Calculated properties

trigonal Pt3HfSe6Te2 in P3m1, P dopant on a Se site (site 2 of 6), 1 out of 18 / HSE06+D3(BJ) / energy of substitution: 0.89 eV
trigonal TiZrHfTe6 in P3m1, Ta dopant on a Hf site, 1 out of 4 / r²SCAN+D3(BJ) / energy of substitution: 1.93 eV
A15 SnNb3 in Pm-3n, Sb dopant on a Sn site, 1 out of 8 / OFR2 (remark: doubtful: it includes the strain energy of another functional's geometry) / energy of substitution: -0.48 eV
YIrBi in P31m, Sc substituting for Y, 1 in 9 / vdW-DF3-opt1 (remark: doubtful: it includes the strain energy of another functional's geometry) / energy of substitution: 0.34 eV
monoclinic IrY2Si2 in C2/m, Ge dopant on a Si site (next to 1 Ir, 1 Si and 7 Y), 1 out of 12 / r²SCAN-L (remark: doubtful: it includes the strain energy of another functional's geometry) / energy of substitution: -0.11 eV
tetragonal Rh2MoMg in P4/mmm, In dopant on a Mg site, 1 out of 8 / rev-vdW-DF2 (remark: doubtful: it includes the strain energy of another functional's geometry) / energy of substitution: -0.63 eV
rhombohedral AlGa4P3As2 in R3m, Si dopant on a Ga site (site 1 of 4), 1 out of 16 / r²SCAN+D4 / energy of substitution: 1.65 eV
Cd3HgZn2S6 in P3m1, Te substituting for S (site 5 of 6), 1 in 18 / DFT (LDA) (remark: doubtful: it includes the strain energy of another functional's geometry) / energy of substitution: 0.62 eV